formula	symmetry	method	result
CsCu2Br3	Cmcm	r²SCAN+rVV10	electrons per atom (filled shells, Cs 5p) 6.0; band centre from the valence band top (filled shells, Cs 5p) -8.51 eV; electrons per atom (filled shells, Cu 3d) 9.9; band centre from the valence band top (filled shells, Cu 3d) -1.23 eV; electrons per atom (filled shells, Br 4p) 5.6; band centre from the valence band top (filled shells, Br 4p) -3.73 eV
ScCo4B	P6/mmm	r²SCAN	electrons per atom (filled shells, Sc 3d) 1.9; band centre from the Fermi level (filled shells, Sc 3d) -2.43 eV; electrons per atom (filled shells, Co 3d) 7.8; band centre from the Fermi level (filled shells, Co 3d) -2.70 eV; electrons per atom (filled shells, B 2p) 2.8; band centre from the Fermi level (filled shells, B 2p) -4.41 eV
Y2Ru2Zn15	R-3m	r²SCAN	electrons per atom (filled shells, Y 4d) 2.8; band centre from the Fermi level (filled shells, Y 4d) -2.11 eV; electrons per atom (filled shells, Ru 4d) 7.8; band centre from the Fermi level (filled shells, Ru 4d) -2.10 eV; electrons per atom (filled shells, Zn 3d) 10; band centre from the Fermi level (filled shells, Zn 3d) -7.66 eV
Nb5Pd2	I4/mmm	r²SCAN	electrons per atom (filled shells, Nb 4d) 4.2; band centre from the Fermi level (filled shells, Nb 4d) -1.91 eV; electrons per atom (filled shells, Pd 4d) 9.2; band centre from the Fermi level (filled shells, Pd 4d) -3.54 eV
K2S2O8	P-1	r²SCAN	electrons per atom (filled shells, K 3p) 6.0; band centre from the valence band top (filled shells, K 3p) -10.69 eV; electrons per atom (filled shells, S 3p) 1.3; band centre from the valence band top (filled shells, S 3p) -5.81 eV; electrons per atom (filled shells, O 2p) 4.7; band centre from the valence band top (filled shells, O 2p) -2.83 eV
Y2TiMoO8	I-4	r²SCAN	electrons per atom (filled shells, Y 4d) 1.1; band centre from the valence band top (filled shells, Y 4d) -2.92 eV; electrons per atom (filled shells, Ti 3d) 2.0; band centre from the valence band top (filled shells, Ti 3d) -2.20 eV; electrons per atom (filled shells, Mo 4d) 3.3; band centre from the valence band top (filled shells, Mo 4d) -4.98 eV
Au7Zn3	C2/m	r²SCAN	electrons per atom (filled shells, Au 5d) 9.8; band centre from the Fermi level (filled shells, Au 5d) -4.79 eV; electrons per atom (filled shells, Zn 3d) 10; band centre from the Fermi level (filled shells, Zn 3d) -7.82 eV
C12H14AgF6N6Sb	C2/c	r²SCAN+rVV10	electrons per atom (filled shells, Ag 4d) 9.8; band centre from the valence band top (filled shells, Ag 4d) -2.82 eV; electrons per atom (filled shells, Sb 5s) 0.6; band centre from the valence band top (filled shells, Sb 5s) -10.43 eV; electrons per atom (filled shells, Sb 5p) 0.8; band centre from the valence band top (filled shells, Sb 5p) -7.31 eV
InAsF6	R-3	r²SCAN	electrons per atom (filled shells, As 4p) 0.9; band centre from the valence band top (filled shells, As 4p) -6.99 eV; electrons per atom (filled shells, F 2p) 5.5; band centre from the valence band top (filled shells, F 2p) -4.17 eV
TbPo	Fm-3m	r²SCAN+rVV10	electrons per atom (filled shells, Tb 5d) 2.3; band centre from the Fermi level (filled shells, Tb 5d) -3.17 eV; electrons per atom (filled shells, Po 6p) 4.4; band centre from the Fermi level (filled shells, Po 6p) -4.51 eV
Ag8Zn4Bi	I4/mmm	r²SCAN	electrons per atom (filled shells, Bi 6p) 3.8; band centre from the Fermi level (filled shells, Bi 6p) -2.83 eV
Cu2GaSe3	Imm2	r²SCAN	electrons per atom (filled shells, Cu 3d) 9.7; band centre from the Fermi level (filled shells, Cu 3d) -2.17 eV; electrons per atom (filled shells, Ga 4s) 1.1; band centre from the Fermi level (filled shells, Ga 4s) -7.50 eV; electrons per atom (filled shells, Ga 4p) 1.7; electrons per atom (filled shells, Se 4p) 4.7
Cu5PuBr12	C2/m	r²SCAN+U+rVV10	electrons per atom (filled shells, Cu 3d) 9.6; band centre from the Fermi level (filled shells, Cu 3d) -3.24 eV; electrons per atom (filled shells, Pu 6d) 2.2; electrons per atom (filled shells, Pu 5f) 5.1; band centre from the Fermi level (filled shells, Pu 5f) -1.80 eV; electrons per atom (filled shells, Br 4p) 5.3
PaRuB4	Cmmm	r²SCAN	electrons per atom (filled shells, B 2p) 2.3; band centre from the Fermi level (filled shells, B 2p) -4.93 eV
Mn3Fe4	I4/mmm	r²SCAN	electrons per atom (filled shells, Mn 3d) 5.7; band centre from the Fermi level (filled shells, Mn 3d) -2.68 eV; electrons per atom (filled shells, Fe 3d) 6.8; band centre from the Fermi level (filled shells, Fe 3d) -2.46 eV
Ca2Au2Sn	C2/c	r²SCAN	electrons per atom (filled shells, Au 5d) 9.8; band centre from the Fermi level (filled shells, Au 5d) -5.00 eV; electrons per atom (filled shells, Sn 5s) 1.7; band centre from the Fermi level (filled shells, Sn 5s) -7.54 eV; electrons per atom (filled shells, Sn 5p) 3.8; band centre from the Fermi level (filled shells, Sn 5p) -2.54 eV
Co6Ni5Ir	Cmmm	r²SCAN	electrons per atom (filled shells, Co 3d) 7.7; band centre from the Fermi level (filled shells, Co 3d) -2.98 eV; electrons per atom (filled shells, Ni 3d) 8.8; band centre from the Fermi level (filled shells, Ni 3d) -2.34 eV; electrons per atom (filled shells, Ir 5d) 8.1; band centre from the Fermi level (filled shells, Ir 5d) -3.61 eV
Sc5PdAg4	P4/mmm	r²SCAN	electrons per atom (filled shells, Sc 3d) 1.8; band centre from the Fermi level (filled shells, Sc 3d) -1.87 eV; electrons per atom (filled shells, Pd 4d) 9.3; band centre from the Fermi level (filled shells, Pd 4d) -3.63 eV; electrons per atom (filled shells, Ag 4d) 9.7; band centre from the Fermi level (filled shells, Ag 4d) -5.38 eV
Ba2FeNbO6	P-3m1	r²SCAN+U	electrons per atom (filled shells, Ba 5p) 5.9; band centre from the valence band top (filled shells, Ba 5p) -10.73 eV; electrons per atom (filled shells, Fe 3d) 5.7; band centre from the valence band top (filled shells, Fe 3d) -5.61 eV; electrons per atom (filled shells, Nb 4d) 2.6; band centre from the valence band top (filled shells, Nb 4d) -3.68 eV
K3In3RuO8	R-3m	r²SCAN	electrons per atom (filled shells, Ru 4d) 5.8; band centre from the valence band top (filled shells, Ru 4d) -3.65 eV; electrons per atom (filled shells, O 2p) 5.0; band centre from the valence band top (filled shells, O 2p) -3.59 eV
C17H16O2	P-1	r²SCAN+rVV10	electrons per atom (filled shells, C 2p) 2.8; band centre from the valence band top (filled shells, C 2p) -4.39 eV; electrons per atom (filled shells, H 1s) 0.7; band centre from the valence band top (filled shells, H 1s) -5.53 eV; electrons per atom (filled shells, O 2p) 4.7; band centre from the valence band top (filled shells, O 2p) -4.20 eV
Ni2FeTe3	P21/m	r²SCAN+rVV10	electrons per atom (filled shells, Te 5p) 4.3; band centre from the Fermi level (filled shells, Te 5p) -3.62 eV
Y2PdTe	R3m	r²SCAN+rVV10	electrons per atom (filled shells, Te 5p) 4.6; band centre from the Fermi level (filled shells, Te 5p) -3.67 eV
Cs3Ca2PbI9	P-3m1	r²SCAN+rVV10	electrons per atom (filled shells, Cs 5p) 6.0; band centre from the valence band top (filled shells, Cs 5p) -7.53 eV; electrons per atom (filled shells, Pb 6s) 2.0; band centre from the valence band top (filled shells, Pb 6s) -6.41 eV; electrons per atom (filled shells, Pb 6p) 1.6; electrons per atom (filled shells, I 5p) 5.6